| crystal | space group | case | functional | remark | result |
|---|---|---|---|---|---|
| polar orthorhombic hafnium oxide | #29 | complex formed by Ta replacing Hf and Y replacing Hf, charge -1, spin 1/2, about C1 symmetry, nucleus: Hf with 7 O at 1.99 to 2.25 Å, 3.93 Å from the atom with the most spin | DD-PBE0 on HSE06 geometries | the electron may be partly the host's own | net unpaired spin inside the atomic Voronoi polyhedron 0.006 electrons |
| 4H-silicon carbide | - | complex formed by B replacing C and Cl replacing C, 4H polytype, charge -1, spin 1/2, on the hexagonal site of C and the quasi-cubic site of C, about C1 symmetry, nucleus: Si with 3 C at 1.83 to 1.84 Å, 1 Cl at 2.45 Å and 3 Si at 2.64 to 2.65 Å, with the most spin | HSE06 | - | net unpaired spin inside the atomic Voronoi polyhedron 0.324 electrons; integrated s spin density inside the atomic PAW sphere 0.017 electrons; local p-channel spin population (PAW-sphere projection) 0.129 electrons; d-orbital spin population in the atom's PAW sphere 0.018 electrons |